Relaxed structures from a DFT study of an As vacancy near the interface of Al2O3 on Ga-terminated GaAs(001)

They can include metastable forms and reference structures, such as a clean host or a free molecule. Learned potentials proposed many of the starting structures, and made any amorphous part.

A periodic cell (Al56As47Ga56H2O95, charge -2, net moment 1 μB), relaxed in HSE06:
256
Lattice="11.3358 0 0 0 11.3358 0 -0.0466 0.1965 31.2178" pbc="T T T"
Ga 8.667 8.711 0.143
O 1.724 4.085 0.229
Ga 2.576 8.838 0.213
Ga 8.164 2.76 0.253
Ga 5.804 5.516 0.319
Ga 0.134 11.264 0.307
Ga 5.261 0.486 0.468
Ga 2.859 2.911 0.965
As 9.816 4.305 1.37
As 1.261 7.165 1.456
As 7.073 7.277 1.478
As 4.104 10.066 1.689
As 9.895 10.062 1.731
As 1.337 1.339 1.908
As 6.959 1.47 1.862
As 4.368 4.45 1.941
Ga 8.462 5.745 2.913
Ga 11.214 2.97 2.983
Ga 2.69 5.849 3.027
Ga 11.296 8.534 3.048
Ga 5.611 8.612 2.992
Ga 8.443 0.047 3.188
Ga 5.694 2.971 3.328
Ga 2.784 11.348 3.292
As 1.324 4.349 4.432
As 9.85 7.122 4.436
As 4.165 7.231 4.443
As 9.842 1.563 4.491
As 6.995 9.957 4.519
As 4.198 1.508 4.604
As 7.135 4.437 4.558
As 1.322 9.921 4.575
Ga 11.249 0.093 5.91
Ga 2.723 2.941 5.935
Ga 11.264 5.738 5.904
Ga 5.589 5.808 5.892
Ga 8.442 8.533 5.908
Ga 5.617 0.071 5.982
Ga 8.47 2.947 5.974
Ga 2.79 8.571 5.974
As 1.322 1.495 7.344
As 7.038 1.51 7.348
As 4.183 4.363 7.298
As 1.35 7.145 7.333
As 9.842 9.992 7.308
As 9.882 4.338 7.375
As 7.009 7.17 7.353
As 4.188 9.998 7.379
Ga 5.583 2.929 8.742
Ga 2.739 0.069 8.784
Ga 8.448 0.073 8.767
Ga 11.241 2.881 8.809
Ga 2.775 5.749 8.757
Ga 8.424 5.735 8.78
Ga 5.631 8.61 8.807
Ga 11.277 8.586 8.753
As 4.183 1.491 10.141
As 1.361 4.316 10.143
As 9.827 1.462 10.226
As 7.014 4.297 10.18
As 4.177 7.183 10.166
As 9.85 7.174 10.153
As 1.318 9.998 10.211
As 7.057 10.023 10.2
Ga 11.278 5.741 11.544
Ga 5.673 0.176 11.612
Ga 2.739 2.87 11.555
Ga 5.605 5.761 11.562
Ga 2.77 8.586 11.629
Ga 8.55 8.657 11.641
Ga 8.312 2.792 11.681
Ga 11.172 11.327 11.71
As 4.151 4.313 12.908
As 9.872 4.276 12.909
As 7.025 7.216 12.921
As 4.247 10.041 12.949
As 1.326 1.494 13.004
As 1.337 7.117 13.006
As 7.071 1.339 13.22
As 9.715 10.086 13.23
Ga 8.476 5.76 14.223
Ga 5.552 2.905 14.314
Ga 2.843 0.12 14.37
Ga 2.734 5.623 14.376
Ga 5.693 8.677 14.419
Ga 11.312 8.65 14.393
Ga 11.205 2.887 14.452
As 9.765 1.262 15.63
As 7.018 4.422 15.617
As 4.193 7.082 15.618
As 9.889 7.076 15.749
As 1.599 9.939 15.781
As 4.015 1.704 15.867
As 1.299 4.315 15.929
Ga 6.969 9.863 16.195
Ga 8.633 3.047 16.71
Ga 0.188 0.21 16.955
Ga 5.752 5.936 17.063
Ga 5.59 0.406 17.201
Ga 0.139 6.042 17.339
Ga 2.865 8.246 17.27
Ga 8.471 8.163 17.452
Ga 2.336 2.72 17.573
O 6.729 7.388 17.888
O 1.105 7.623 17.874
O 1.278 1.265 18.183
H 5.045 5.058 18.158
O 6.152 1.774 18.421
O 11.092 10.49 18.429
O 8.605 3.537 18.452
O 4.181 8.333 18.613
O 4.541 11.023 18.621
O 9.76 7.992 18.845
O 11.185 5.037 18.887
Al 0.273 8.856 18.902
O 2.791 3.805 19.044
O 1.964 9.915 19.401
Al 7.393 2.452 19.548
Al 5.982 7.727 19.552
Al 1.006 11.411 19.576
Al 9.919 3.849 19.725
Al 3.711 9.673 19.72
Al 5.317 0.71 19.815
Al 4.371 3.759 20.097
Al 1.282 4.725 20.062
O 6.294 3.839 20.163
O 0.264 3.134 20.347
O 1.925 6.491 20.315
O 7.564 6.973 20.262
O 6.957 0.606 20.397
O 8.995 2.335 20.395
O 5.221 6.299 20.399
Al 9.106 7.714 20.504
O 6.155 9.246 20.514
O 4.383 2.05 20.617
O 0.05 8.59 20.681
Al 7.063 5.369 20.799
O 10.884 11.345 20.801
O 8.987 4.919 20.867
O 1.858 0.929 21.026
Al 3.574 6.642 20.995
O 3.737 8.429 21.141
O 8.821 9.364 21.097
O 4.298 10.876 21.089
Al 7.381 10.439 21.244
O 3.359 4.661 21.27
Al 9.692 1.159 21.386
Al 0.631 7.042 21.453
O 0.304 5.26 21.637
Al 10.449 9.835 21.607
Al 3.479 0.983 21.689
Al 0.895 2.24 21.704
O 9.952 7.128 22.061
Al 5.001 9.3 22.125
O 8.621 0.201 22.298
Al 9.963 5.272 22.374
O 10.747 1.878 22.64
O 6.788 5.293 22.563
O 2.078 2.896 22.834
O 3.552 6.535 22.912
O 6.477 10.331 22.868
Al 3.028 4.521 23.02
O 5.999 7.909 23.04
O 1.078 7.663 23.058
O 6.687 2.149 23.255
O 9.015 3.886 23.339
Al 5.397 6.223 23.322
O 10.773 9.712 23.348
O 3.985 0.867 23.386
Al 7.224 3.844 23.495
O 4.67 4.381 23.635
O 3.704 9.435 23.561
Al 7.659 0.367 23.766
Al 10.667 7.623 23.826
Al 2.691 7.921 23.756
Al 9.835 2.494 24.019
O 10.643 5.829 24.021
Al 7.079 8.927 24.066
Al 5.321 1.66 24.223
O 1.496 0.742 24.251
Al 3.075 10.925 24.415
Al 0.387 10.722 24.475
Al 1.541 2.646 24.592
O 2.073 4.504 24.58
O 8.215 10.214 24.616
O 8.805 7.833 24.683
O 8.757 1.424 24.858
O 11.16 3.119 24.977
O 1.766 9.763 25.036
O 5.3 6.307 25.083
O 6.403 0.544 25.198
O 6.822 4.229 25.165
Al 5.014 4.478 25.407
Al 10.89 4.836 25.399
O 4.663 2.666 25.491
O 2.368 7.235 25.472
Al 9.492 9.402 25.478
O 11.042 8.188 25.575
O 6.093 8.983 25.624
O 10.606 10.807 25.821
O 3.982 11.423 25.898
Al 2.271 5.513 26.019
Al 1.355 8.506 26.204
O 9.409 5.151 26.339
Al 5.862 7.358 26.334
Al 5.636 10.561 26.341
Al 7.779 1.186 26.408
O 2.023 2.328 26.36
Al 8.98 7.13 26.483
Al 3.693 1.746 26.57
Al 7.615 4.6 26.704
O 3.773 4.899 26.663
O 0.644 5.271 26.739
O 7.355 6.535 26.806
O 7.924 2.809 27.05
O 8.899 8.938 27.09
Al 10.527 11.102 27.546
O 6.669 0.188 27.598
O 4.631 7.266 27.593
O 2.086 9.042 27.748
O 9.064 0.701 27.803
Al 0.861 2.319 27.75
O 6.068 4.56 27.8
O 4.82 9.877 27.823
O 0.688 0.579 28.011
O 10.679 3.183 27.987
O 9.95 6.938 27.988
Al 10.413 5.2 28.081
O 4.345 1.704 28.187
Al 4.528 5.568 28.264
Al 9.02 2.682 28.427
Al 3.747 8.574 28.373
O 11.009 9.728 28.515
Al 9.666 8.567 28.748
Al 4.843 11.352 28.74
O 8.645 4.538 28.755
Al 1.424 10.38 28.9
O 1.862 2.858 29.096
O 3.073 5.382 29.146
Al 7.7 11.478 29.194
Al 6.97 4.889 29.283
O 3.026 11.318 29.263
Al 3.137 1.74 29.505
O 0.117 5.372 29.564
O 5.713 6.066 29.73
O 8.419 9.862 29.703
Al 1.725 4.59 29.778
O 8.297 1.869 29.873
O 3.519 8.503 30.049
O 6.011 11.478 30.062
H 10.769 0.973 30.394
O 9.787 7.743 30.454
O 1.188 10.168 30.686
O 6.907 4.24 30.91
O 3.933 1.983 31.031
Ga 10.864 6.275 31.121

A periodic cell (Al56As47Ga56H2O95, charge -3), relaxed in HSE06:
256
Lattice="11.3358 0 0 0 11.3358 0 -0.0466 0.1965 31.2178" pbc="T T T"
Ga 8.668 8.712 0.141
O 1.717 4.078 0.225
Ga 2.577 8.841 0.211
Ga 8.165 2.764 0.252
Ga 5.806 5.519 0.317
Ga 0.136 11.265 0.308
Ga 5.261 0.488 0.466
Ga 2.857 2.912 0.965
As 9.818 4.307 1.369
As 1.263 7.167 1.454
As 7.075 7.279 1.479
As 4.106 10.067 1.689
As 9.897 10.062 1.729
As 1.338 1.34 1.91
As 6.959 1.472 1.86
As 4.368 4.452 1.938
Ga 8.464 5.747 2.919
Ga 11.216 2.972 2.989
Ga 2.692 5.852 3.032
Ga 5.613 8.614 2.998
Ga 11.298 8.535 3.053
Ga 8.444 0.049 3.19
Ga 5.693 2.973 3.33
Ga 2.786 11.35 3.297
As 1.327 4.352 4.435
As 9.853 7.124 4.44
As 4.167 7.233 4.446
As 9.842 1.564 4.494
As 6.998 9.961 4.522
As 4.2 1.511 4.607
As 7.136 4.438 4.56
As 1.324 9.922 4.579
Ga 11.25 0.094 5.92
Ga 2.726 2.944 5.947
Ga 11.268 5.74 5.915
Ga 5.592 5.81 5.903
Ga 8.445 8.537 5.919
Ga 5.621 0.076 5.993
Ga 8.47 2.947 5.983
Ga 2.792 8.573 5.985
As 1.324 1.496 7.349
As 4.186 4.366 7.307
As 1.354 7.147 7.343
As 9.847 9.993 7.318
As 7.04 1.514 7.359
As 9.883 4.339 7.379
As 7.011 7.174 7.358
As 4.192 10.001 7.383
Ga 2.744 0.071 8.796
Ga 8.45 0.074 8.786
Ga 5.585 2.934 8.764
Ga 11.241 2.882 8.823
Ga 8.428 5.738 8.793
Ga 2.78 5.753 8.777
Ga 5.635 8.614 8.824
Ga 11.282 8.588 8.775
As 1.362 4.317 10.15
As 4.186 1.49 10.152
As 9.829 1.463 10.238
As 7.015 4.311 10.193
As 4.183 7.189 10.182
As 9.85 7.176 10.163
As 1.333 9.998 10.223
As 7.059 10.024 10.215
Ga 5.671 0.173 11.64
Ga 2.743 2.874 11.57
Ga 11.281 5.743 11.562
Ga 5.615 5.781 11.596
Ga 8.306 2.796 11.697
Ga 2.784 8.591 11.668
Ga 8.551 8.655 11.668
Ga 11.184 11.326 11.725
As 4.153 4.321 12.914
As 9.867 4.276 12.914
As 1.332 1.496 13.014
As 1.339 7.116 13.02
As 7.026 7.235 12.966
As 4.267 10.035 12.995
As 7.071 1.344 13.23
As 9.728 10.09 13.234
Ga 8.49 5.764 14.247
Ga 5.531 2.893 14.322
Ga 2.848 0.129 14.395
Ga 2.732 5.616 14.393
Ga 11.286 8.624 14.408
Ga 11.21 2.899 14.463
Ga 5.739 8.715 14.524
As 9.763 1.261 15.622
As 7.001 4.415 15.61
As 4.19 7.075 15.636
As 9.859 7.078 15.782
As 1.589 9.928 15.777
As 4.009 1.703 15.897
As 1.293 4.318 15.945
Ga 6.976 9.901 16.365
Ga 8.617 3.041 16.696
Ga 0.185 0.207 16.948
Ga 5.736 5.905 17.086
Ga 5.576 0.396 17.18
Ga 0.115 6.031 17.301
Ga 2.85 8.235 17.28
Ga 8.446 8.234 17.421
Ga 2.333 2.72 17.548
O 6.716 7.32 17.909
O 1.092 7.612 17.874
O 1.266 1.264 18.178
H 5.007 4.992 18.159
O 6.12 1.792 18.43
O 8.59 3.529 18.442
O 11.084 10.489 18.425
O 4.174 8.329 18.625
O 4.506 11.033 18.632
O 9.762 8.002 18.835
O 11.162 5.032 18.872
Al 0.223 8.837 18.88
O 2.761 3.796 19.055
O 1.957 9.912 19.408
Al 7.38 2.462 19.536
Al 5.99 7.725 19.542
Al 1.004 11.404 19.561
Al 9.902 3.851 19.711
Al 3.7 9.679 19.716
Al 5.313 0.723 19.793
Al 1.257 4.718 20.024
Al 4.369 3.753 20.074
O 6.293 3.845 20.17
O 0.243 3.131 20.341
O 1.93 6.472 20.308
O 7.57 6.986 20.284
O 6.948 0.6 20.392
O 8.98 2.338 20.392
O 5.236 6.308 20.406
Al 9.112 7.725 20.489
O 6.148 9.242 20.518
O 4.38 2.049 20.621
O 0.045 8.584 20.676
Al 7.052 5.382 20.796
O 10.881 11.348 20.798
O 8.978 4.917 20.864
O 1.854 0.929 21.024
Al 3.581 6.632 20.983
O 8.821 9.371 21.097
O 4.291 10.865 21.105
O 3.721 8.42 21.154
Al 7.375 10.439 21.233
O 3.405 4.666 21.272
Al 9.687 1.162 21.374
Al 0.639 7.039 21.437
O 0.297 5.263 21.623
Al 10.452 9.836 21.598
Al 3.477 0.977 21.68
Al 0.89 2.242 21.689
O 9.946 7.134 22.062
Al 4.993 9.304 22.112
O 8.617 0.209 22.296
Al 9.958 5.278 22.359
O 10.745 1.878 22.635
O 6.786 5.299 22.566
O 2.069 2.906 22.822
O 3.555 6.525 22.915
O 6.476 10.334 22.868
Al 3.038 4.519 23.007
O 1.08 7.664 23.047
O 5.991 7.914 23.046
O 6.689 2.152 23.256
O 9.014 3.892 23.34
Al 5.397 6.225 23.317
O 10.771 9.714 23.345
O 3.977 0.878 23.388
Al 7.223 3.849 23.49
O 4.673 4.37 23.643
O 3.701 9.439 23.568
Al 2.698 7.918 23.734
Al 7.653 0.371 23.757
Al 10.669 7.623 23.809
Al 9.832 2.495 24.009
O 10.644 5.831 24.014
Al 7.071 8.936 24.058
O 1.491 0.75 24.247
Al 5.317 1.673 24.217
Al 3.071 10.93 24.411
Al 0.382 10.732 24.466
Al 1.537 2.651 24.578
O 2.076 4.504 24.573
O 8.21 10.219 24.617
O 8.802 7.835 24.682
O 8.754 1.428 24.856
O 11.157 3.119 24.973
O 1.758 9.78 25.04
O 5.302 6.306 25.083
O 6.397 0.55 25.196
O 6.825 4.23 25.165
Al 5.015 4.479 25.408
Al 10.889 4.837 25.388
O 4.671 2.667 25.501
O 2.369 7.24 25.462
Al 9.492 9.404 25.466
O 11.041 8.188 25.567
O 6.091 8.987 25.624
O 10.602 10.811 25.815
O 3.976 11.424 25.9
Al 2.271 5.518 26.005
Al 1.355 8.51 26.19
O 9.411 5.152 26.336
Al 5.863 7.36 26.329
Al 5.631 10.566 26.334
Al 7.775 1.19 26.399
O 2.022 2.331 26.354
Al 8.982 7.135 26.474
Al 3.69 1.747 26.567
Al 7.617 4.603 26.7
O 3.769 4.906 26.663
O 0.645 5.272 26.731
O 7.358 6.539 26.806
O 7.922 2.811 27.051
O 8.904 8.945 27.086
Al 10.523 11.1 27.539
O 6.665 0.193 27.597
O 4.632 7.269 27.592
Al 0.86 2.32 27.741
O 2.084 9.042 27.742
O 9.061 0.701 27.801
O 6.069 4.564 27.798
O 4.819 9.88 27.821
O 0.684 0.58 28.005
O 10.679 3.184 27.984
O 9.951 6.941 27.982
Al 10.417 5.204 28.071
O 4.343 1.709 28.185
Al 4.529 5.571 28.261
Al 9.02 2.684 28.424
Al 3.745 8.579 28.367
O 11.009 9.731 28.514
Al 9.666 8.569 28.742
Al 4.847 11.358 28.733
O 8.647 4.541 28.752
Al 1.423 10.382 28.893
O 1.86 2.857 29.09
O 3.084 5.375 29.157
Al 7.701 11.482 29.189
Al 6.973 4.894 29.279
O 3.025 11.32 29.257
Al 3.135 1.741 29.501
O 0.121 5.375 29.557
O 5.719 6.074 29.728
O 8.417 9.865 29.7
Al 1.726 4.588 29.774
O 8.298 1.871 29.87
O 3.515 8.504 30.043
O 6.011 11.482 30.059
H 10.77 0.974 30.395
O 9.787 7.744 30.448
O 1.189 10.172 30.682
O 6.907 4.242 30.905
O 3.93 1.983 31.028
Ga 10.866 6.275 31.117

A periodic cell (Al56As47Ga56H2O95, charge -3), relaxed in HSE06:
256
Lattice="11.3358 0 0 0 11.3358 0 -0.0466 0.1965 31.2178" pbc="T T T"
Ga 8.666 8.704 0.135
Ga 8.162 2.756 0.243
O 1.72 4.071 0.215
Ga 2.572 8.832 0.21
Ga 5.805 5.501 0.306
Ga 0.133 11.257 0.306
Ga 5.261 0.477 0.47
Ga 2.85 2.904 0.97
As 9.813 4.297 1.364
As 1.258 7.156 1.45
As 7.069 7.265 1.467
As 4.101 10.055 1.687
As 9.892 10.052 1.724
As 1.331 1.329 1.911
As 6.96 1.465 1.855
As 4.366 4.442 1.935
Ga 8.456 5.734 2.918
Ga 11.205 2.957 2.994
Ga 2.686 5.84 3.033
Ga 5.606 8.597 2.997
Ga 11.29 8.522 3.052
Ga 8.437 0.035 3.189
Ga 5.686 2.96 3.331
Ga 2.779 11.336 3.299
As 1.319 4.338 4.434
As 9.844 7.109 4.438
As 4.158 7.218 4.447
As 9.832 1.547 4.496
As 6.99 9.945 4.519
As 4.193 1.496 4.608
As 7.127 4.424 4.561
As 1.316 9.907 4.578
Ga 11.24 0.076 5.926
Ga 11.257 5.723 5.918
Ga 5.58 5.792 5.908
Ga 8.434 8.52 5.922
Ga 5.611 0.057 5.997
Ga 2.715 2.927 5.951
Ga 8.456 2.927 5.988
Ga 2.78 8.556 5.989
As 4.174 4.347 7.312
As 1.342 7.129 7.346
As 9.835 9.974 7.323
As 1.311 1.479 7.352
As 7.029 1.493 7.366
As 9.87 4.319 7.377
As 6.998 7.158 7.36
As 4.179 9.985 7.386
Ga 5.567 2.909 8.774
Ga 11.223 2.862 8.829
Ga 2.766 5.733 8.787
Ga 8.412 5.715 8.794
Ga 5.62 8.597 8.829
Ga 11.267 8.565 8.785
Ga 2.729 11.389 8.805
Ga 8.441 11.388 8.8
As 4.164 1.47 10.167
As 1.343 4.295 10.155
As 7.001 4.286 10.194
As 9.834 7.145 10.166
As 4.168 7.173 10.188
As 1.315 9.98 10.23
As 7.044 10.001 10.222
As 9.821 1.442 10.251
Ga 2.708 2.85 11.59
Ga 11.261 5.713 11.576
Ga 5.6 5.754 11.596
Ga 5.657 0.151 11.651
Ga 8.292 2.775 11.709
Ga 2.765 8.576 11.677
Ga 8.537 8.623 11.673
Ga 11.18 11.308 11.752
As 9.86 4.237 12.93
As 4.117 4.313 12.911
As 1.314 7.104 13.026
As 7.018 7.19 12.969
As 4.251 10.013 13.008
As 1.32 1.476 13.064
As 7.037 1.341 13.239
As 9.695 10.073 13.234
Ga 5.504 2.913 14.326
Ga 8.477 5.713 14.264
Ga 2.874 0.128 14.44
Ga 2.709 5.61 14.4
Ga 11.265 8.621 14.41
Ga 11.141 2.838 14.524
Ga 5.703 8.651 14.509
As 6.995 4.373 15.61
As 9.688 1.228 15.667
As 4.143 7.062 15.682
As 9.859 7.047 15.772
As 1.566 9.941 15.787
As 1.288 4.273 15.935
As 4.074 1.683 15.964
Ga 6.959 9.84 16.307
Ga 0.135 0.212 16.949
Ga 8.258 2.764 16.878
Ga 5.705 5.828 17.064
Ga 5.767 0.419 17.195
Ga 0.131 5.994 17.257
Ga 2.819 8.293 17.308
Ga 8.376 8.152 17.376
Ga 2.336 2.699 17.55
O 6.867 1.848 17.946
O 6.701 7.225 17.915
O 1.062 7.608 17.871
H 4.968 4.905 18.144
O 1.242 1.264 18.18
O 11.115 10.443 18.43
O 8.652 3.666 18.453
O 4.239 8.39 18.612
O 4.661 11.154 18.664
O 9.691 7.965 18.836
Al 0.05 8.751 18.808
O 11.201 5.087 18.877
O 2.762 3.798 19.067
O 2.089 9.993 19.407
Al 7.49 2.501 19.495
Al 5.948 7.741 19.502
Al 1.037 11.378 19.542
Al 9.934 3.919 19.678
Al 3.765 9.691 19.739
Al 1.283 4.741 20.001
Al 5.243 0.605 20.058
Al 4.373 3.791 20.056
O 6.302 3.812 20.108
O 6.934 0.691 20.321
O 0.265 3.182 20.339
O 5.22 6.281 20.345
O 1.979 6.481 20.3
O 7.508 7.028 20.322
O 9.047 2.365 20.378
Al 9.064 7.719 20.503
O 6.128 9.317 20.486
O 4.389 2.07 20.635
O 0.071 8.582 20.619
Al 7.041 5.381 20.753
O 10.897 11.342 20.781
O 8.984 4.973 20.851
O 1.842 0.955 21.018
Al 3.609 6.63 20.998
O 8.831 9.397 21.065
O 3.779 8.424 21.163
Al 7.403 10.486 21.2
O 4.259 10.915 21.192
O 3.433 4.671 21.292
Al 9.725 1.171 21.354
Al 0.681 7.062 21.401
O 0.307 5.305 21.61
Al 10.482 9.821 21.554
Al 0.894 2.277 21.667
Al 3.411 1.084 21.757
O 9.938 7.178 22.063
O 8.592 0.257 22.243
Al 5.029 9.301 22.151
Al 9.969 5.313 22.341
O 6.763 5.281 22.527
O 10.769 1.884 22.626
O 2.134 2.865 22.803
O 6.501 10.347 22.843
O 3.587 6.535 22.924
Al 3.071 4.515 23.017
O 1.107 7.687 23.017
O 6.026 7.916 23.047
O 6.696 2.162 23.253
O 9.029 3.908 23.317
Al 5.42 6.226 23.334
O 10.79 9.72 23.308
O 3.993 0.906 23.43
Al 7.238 3.859 23.475
O 3.736 9.442 23.585
Al 7.664 0.383 23.738
O 4.687 4.367 23.68
Al 2.715 7.929 23.735
Al 10.693 7.646 23.778
Al 9.843 2.509 23.989
O 10.657 5.855 23.998
Al 7.119 8.927 24.062
O 1.509 0.746 24.242
Al 5.343 1.693 24.244
Al 0.397 10.727 24.443
Al 3.094 10.932 24.428
O 2.072 4.496 24.548
Al 1.552 2.639 24.57
O 8.244 10.235 24.585
O 8.787 7.85 24.678
O 8.77 1.436 24.832
O 11.172 3.126 24.95
O 1.772 9.772 25.02
O 5.333 6.315 25.094
O 6.419 0.546 25.188
O 6.863 4.252 25.15
Al 5.056 4.487 25.443
Al 10.901 4.848 25.364
O 2.368 7.238 25.447
O 4.723 2.674 25.546
O 11.045 8.199 25.54
Al 9.504 9.411 25.46
O 6.124 8.996 25.624
O 10.622 10.813 25.798
O 3.993 11.427 25.916
Al 2.275 5.514 25.984
Al 1.359 8.511 26.18
O 2.04 2.334 26.344
O 9.428 5.164 26.316
Al 5.888 7.373 26.34
Al 5.652 10.569 26.34
Al 7.796 1.187 26.386
Al 8.995 7.143 26.466
Al 3.708 1.754 26.58
O 3.767 4.913 26.65
Al 7.647 4.609 26.698
O 0.653 5.275 26.711
O 7.378 6.548 26.822
O 7.932 2.809 27.031
O 8.918 8.954 27.077
Al 10.539 11.103 27.524
O 6.685 0.194 27.589
O 4.639 7.276 27.584
Al 0.869 2.322 27.731
O 2.091 9.045 27.726
O 9.08 0.707 27.78
O 6.061 4.569 27.758
O 4.834 9.879 27.823
O 0.698 0.582 27.992
O 10.686 3.188 27.967
O 9.975 6.95 27.964
Al 10.431 5.209 28.052
O 4.35 1.706 28.201
Al 4.519 5.579 28.25
Al 9.028 2.679 28.406
Al 3.749 8.581 28.361
O 11.019 9.733 28.501
O 8.634 4.545 28.708
Al 9.675 8.572 28.738
Al 4.842 11.352 28.742
Al 1.427 10.378 28.891
O 1.866 2.857 29.081
O 3.065 5.388 29.134
Al 7.704 11.48 29.185
Al 6.96 4.883 29.253
O 3.025 11.315 29.254
Al 3.132 1.736 29.509
O 0.115 5.367 29.549
O 5.702 6.052 29.712
O 8.425 9.864 29.689
Al 1.724 4.588 29.768
O 8.303 1.869 29.852
O 3.508 8.506 30.034
O 6.016 11.476 30.057
H 10.774 0.964 30.386
O 9.786 7.739 30.436
O 1.188 10.165 30.676
O 6.908 4.229 30.878
O 3.927 1.972 31.034
Ga 10.862 6.267 31.114
